Simulation summary

With r2SCAN, we obtain for W4Co3B2 (Cmmm) a maximum atomic magnetic moment μ_max of 1.81 μB, a J_s of 0.00 T, a Fermi-level spin polarization magnitude of 0.0 % and an energy gain of the FM state over the most stable alternative spin configuration of -1 meV per magnetic atom.
With r2SCAN, we obtain for SrTi(BO3)2 (P-31c) a net spin moment of 0.00 Bohr magnetons per atom.